Simulation summary

According to MACE-MPA-0 (machine-learned potential), CoInPd4 [Pm] has an E_f of -0.13 eV/atom. At the DFT-LDA level, HfMnSe4 [C2/m] (remark: doubtful: it includes the strain energy of another functional's geometry) shows an E_f of -0.75 eV/atom. At the GGA-PBEsol level, MoNi5 [Cmmm] shows an E_f of -0.06 eV/atom. According to PET-MAD-S 1.6 (machine-learned potential), CaLaGeSn [Amm2] has an E_f of -0.82 eV/atom. At the vdW-DF2 level, Hf5In2N3 [R-3m] shows an E_f of -1.02 eV/atom. At the r2SCAN+SOC level, Ca2Pt2Ga [Immm] shows an E_f of -1.00 eV/atom. At the vdW-DF-cx level, IrPd5Si3 [I-4m2] shows an E_f of -0.55 eV/atom. At the RPA@r2SCAN level, PdTe [Fm-3m] shows an E_f of -0.28 eV/atom. As measured, PdTe (kotulskite, P63/mmc) has a formation enthalpy of -37.7 kJ/mol (298.15 K). According to SevenNet-0+D3(BJ) (machine-learned potential), ScAl3S4F4 [P3m1] has an E_f of -2.06 eV/atom. At the HSE level, Ta6CAs5 [Amm2] (remark: doubtful: it includes the strain energy of another functional's geometry) shows an E_f of -0.07 eV/atom. According to MS1, In3Se [I4/mmm] (remark: doubtful: it includes the strain energy of another functional's geometry) has an E_f of -0.04 eV/atom. According to rMS-RPBEl, MoMnBr5 [C2/c] (remark: doubtful: it includes the strain energy of another functional's geometry) has an E_f of -0.60 eV/atom. According to DFT-LDA, Zr3TiS8 [P-43m] has an E_f of -1.54 eV/atom. According to DFT-LDA, Bi4SSeTe4 [Cm] (remark: doubtful: it includes the strain energy of another functional's geometry) has an E_f of -0.22 eV/atom. According to GGA-PBEsol, In3AsS3 [Cm] has an E_f of -0.41 eV/atom. At the vdW-DF3-opt2 level, Rb2KCu3As2 [R-3m] shows an E_f of -0.28 eV/atom.